First-principles data

Task: estimate the PET-MAD-S 1.6 (machine-learned potential) result for tetragonal HgP$_{2}$ (P4$_{3}$2$_{1}$2, tetragonal).
Answer: bulk modulus 53 GPa

Q: What does PET-OMat-S (machine-learned potential) give for tetragonal GaAl$_{2}$P$_{2}$Sb (I-4m2, tetragonal)?
A: The bulk modulus is 66 GPa.

Task: estimate the GGA-PBEsol result for Sc4Ir2Rh (R-3m).
Answer: bulk modulus 134 GPa

Task: estimate the rVV10 result for triclinic MnTa$_{2}$F$_{12}$ (P-1, triclinic).
Answer: bulk modulus 19 GPa

Q: What does MACE-MPA-0 (machine-learned potential) give for monoclinic Ca$_{2}$Zn$_{3}$Al (Cm, monoclinic)?
A: The bulk modulus is 44 GPa.

Task: estimate the SevenNet-0 (machine-learned potential) result for Pd3Ni3Ge2Si (P-62m) (remark: doubtful: it relaxed to a cell whose proportions differ from the given one's by over 8%).
Answer: bulk modulus 167 GPa

Task: estimate the SevenNet-0 (machine-learned potential) result for tetragonal Li$_{3}$Hg$_{2}$In$_{3}$Se$_{8}$ (P-4, tetragonal).
Answer: bulk modulus 31 GPa

Q: What does PET-MAD-S 1.6 (machine-learned potential) give for Ba2IrPdIn4 (Amm2)?
A: The bulk modulus is 46 GPa.

Task: estimate the GGA-PBEsol result for tetragonal HgZnSe$_{2}$ (I-42d, tetragonal).
Answer: bulk modulus 58 GPa

Task: estimate the PET-OMat-S (machine-learned potential) result for rhombohedral Sb$_{3}$AsAg$_{4}$Se$_{8}$ (R-3m, rhombohedral).
Answer: bulk modulus 58 GPa

Task: estimate the r²SCAN result for monoclinic Sr$_{2}$Ag (C2/m, monoclinic).
Answer: bulk modulus 19 GPa

Task: estimate the PET-OMAD-S (machine-learned potential) result for KLi₂AsBr₆ (R3̄).
Answer: bulk modulus 13 GPa